Simulation summary

formula; space group; functional; cell volume per atom [A^3/atom]
Cs2CuTaSe4; Fddd; r²SCAN+rVV10; 33
CsKTa2Se6; Cm; r²SCAN+rVV10; 29
CsBr; Cmcm; GGA-PBE; 46
L10 AgAu; P4/mmm; r2SCAN meta-GGA; 17
CsBaCl3; Pm-3m; r²SCAN0; 43
Li4Ni3CoO8; C2/m; r2SCAN meta-GGA; 8
Sc2SeS2; Fddd; r²SCAN+rVV10; 22
ordered Tm2Se0.5S2.5; P1; r2SCAN meta-GGA; 26